Computed values

Co1 Mo1 P1 (space group P-62m) by r2SCAN → D(EF) 0.51 per eV per atom
Ca1 Ga6 Rh1 (space group P4/mmm) by r2SCAN → D(EF) 0.29 per eV per atom